| Compound | Space group | System | Theory | Remark | Result |
|---|---|---|---|---|---|
| BaCaMgSbP | Cmc21 | P vacancy | r2SCAN+rVV10 with HSE06 band edges | - | emission width at 300 K (hole capture at charge 0) 0.26 eV |
| orthorhombic Ba1 Br6 Th1 | Pmma, no. 51 | terbium at the thorium position (Tb_Th) | r2SCAN+rVV10 with HSE06 band edges | further charges may be stable | emission width at 300 K (electron capture at charge 0) 0.57 eV |